## Nb6O12I7 in C2/m
r2SCAN results
density: 4.13 g/cm³
energy above competing phases: 13 meV/atom
cohesive energy: 5.36 eV/atom

## TlTe2 in Pmmm
HSE06 results
computed band gap: 0.00 eV

## MgZr2N in P-3m1
r²SCAN+rVV10 results
density: 5.15 g/cm³
cohesive energy: 5.61 eV/atom
states at Fermi level: 0.821 per eV per atom

## NaLu5C2O4 in C2/m
r2SCAN results
density: 10.01 g/cm³
energy above competing phases: 42 meV/atom
cohesive energy: 6.45 eV/atom